barium tin oxide (Imma, no. 74), Na on the Ba site, 1 out of 6 by PBEsol -> substitution energy 4.99 eV
Cs$_2$RbGaF$_6$ (Fm$\bar{3}$m, no. 225), O on the F site, 1 out of 18 by r2SCAN -> substitution energy 4.34 eV
h-yttrium indium oxide, Cu on the In site, 1 out of 6 by PBEsol -> substitution energy 3.30 eV
SrCu$_2$O$_2$ (I4$_1$/amd, no. 141), Sc on the Cu site, 1 out of 12 by HSE06 -> substitution energy -0.83 eV
Hf3Zr3C4N2 (P-3m1), O substituting for N, 1 in 6 by MACE-MPA-0 (machine-learned potential) -> substitution energy -1.81 eV
Zr$_2$AgS$_4$ (I4$_1$/amd, no. 141), Ta on the Zr site, 1 out of 8 by PBEsol -> substitution energy 1.92 eV
TaCo2 (Fd-3m), Cr substituting for Co, 1 in 16 by PBEsol -> substitution energy 0.20 eV
TaPt12In3 (P4/mmm), Ge substituting for In (site 1 of 2), 1 in 6 by r2SCAN -> substitution energy 0.82 eV
Zn$_2$SSe (Cm, no. 8), Te on the S site (site 1 of 3), 1 out of 9 by HSE06 (remark: doubtful: it includes the strain energy of another functional's geometry) -> substitution energy 0.83 eV
Sr2Zn5Ge3 (Cmm2), Li substituting for Zn (next to 1 Ge and 4 Zn), 1 in 15 by TM (remark: doubtful: it includes the strain energy of another functional's geometry) -> substitution energy 0.28 eV
zirconium diboride (P$\bar{3}$m1, no. 164), Mo on the Zr site, 1 out of 18 by LDA (remark: doubtful: it includes the strain energy of another functional's geometry) -> substitution energy 2.40 eV
alpha′-gallium sesquisulfide (Cc, no. 9), As on the S site (site 1 of 3), 1 out of 24 by PBEsol -> substitution energy 1.97 eV